Si-doped BP (F-43m, 3.12% of P sites substituted, 1.3×10²¹ cm⁻³), non-SOC calculation, ordered array of neutral impurities, host at its undoped r2SCAN lattice constants; TASK on r2SCAN geometries (remark: not checked against measurements); VBM position above E_F in the charged, jellium-compensated undoped cell with the same hole count 0.404 eV
bulk SiGe (F-43m) in which 1.56% of the silicon sites are occupied by vanadium (impurity density 3.7×10²⁰ cm⁻³), neutral dopants arranged periodically in an ordered alloy, fixed undoped r2SCAN cell, without spin-orbit interaction; TASK on r2SCAN geometries (remark: not checked against measurements); Fermi level depth below the valence band maximum (undoped host, rigid-band approximation, same hole concentration) 0.213 eV; Fermi-level density of states N(E_F) for the same number of holes in rigid host bands 2.7e+21 per eV per cm³
InSb (F-43m) at a substitutional Zn doping level of 9.0×10²⁰ cm⁻³ (In-site dopant fraction x = 6.25%), periodic dopant array, charge state q = 0, cell fixed to the undoped r2SCAN+rVV10 lattice, no SOC; HSE06 on r2SCAN geometries (remark: not checked against measurements); VBM position above E_F in the charged, jellium-compensated undoped cell with the same hole count 0.316 eV
InAlP2 (P-4m2) with Mg on 3.12% of the Al sites (3.4×10²⁰ cm⁻³), ordered alloy, periodic array of neutral dopants, at the undoped r2SCAN lattice, no spin-orbit coupling; LAK on r2SCAN geometries (remark: not checked against measurements); height of the valence-band maximum (VBM) above the Fermi energy 0.133 eV; E_C − E_F 2.441 eV
ZnTe (F-43m) with N on 3.12% of the Te sites (5.6×10²⁰ cm⁻³), periodic array of neutral dopants, at the undoped r2SCAN+rVV10 lattice, no spin-orbit coupling; TASK on r2SCAN geometries (remark: not checked against measurements); VBM position above E_F in the charged, jellium-compensated undoped cell with the same hole count 0.164 eV
Zn-doped GaP (F-43m, 6.25% of Ga sites substituted, 1.5×10²¹ cm⁻³), non-SOC calculation, ordered array of neutral impurities, host at its undoped r2SCAN lattice constants; TASK on r2SCAN geometries (remark: not checked against measurements); height of the valence-band maximum (VBM) above the Fermi energy 0.328 eV; E_C − E_F 2.664 eV
c-Ge (Fd-3m) at a substitutional Mg doping level of 6.8×10²⁰ cm⁻³ (atomic fraction 1.56%), periodically repeated neutral dopants, lattice constants fixed at the undoped r2SCAN values, no SOC, L-point conduction band edge; r2SCAN (remark: not checked against measurements; the band is ill-defined at some k-points; the Fermi level is uncertain); height of the valence-band maximum (VBM) above the Fermi energy 0.403 eV; E_C − E_F 0.724 eV
InAlP2:Mg (P-4m2, 12.5% of Al sites, [Mg] = 1.4×10²¹ cm⁻³), neutral dopants arranged periodically in an ordered alloy, fixed undoped r2SCAN cell, without spin-orbit interaction; TASK on r2SCAN geometries (remark: not checked against measurements); Fermi level depth below the valence band maximum (undoped host, rigid-band approximation, same hole concentration) 0.307 eV; Fermi-level density of states N(E_F) for the same number of holes in rigid host bands 9e+21 per eV per cm³